Simulation summary

Sr₂AsI (R3̄m); hybrid DFT (HSE06); lowest zone-centre optic mode frequency (negative when imaginary) 52.55 cm-1
InGa2Al2Sb5 (Cm); DFT (PBEsol); lowest zone-centre optic mode frequency (negative when imaginary) 39.21 cm-1
AgAl₃As₂Se₂ (P4̄m2); DFT (PBEsol); lowest zone-centre optic mode frequency (negative when imaginary) 35.76 cm-1
Gd₂In (P6₃/mmc); hybrid DFT (HSE06); lowest zone-centre optic mode frequency (negative when imaginary) -72.08 cm-1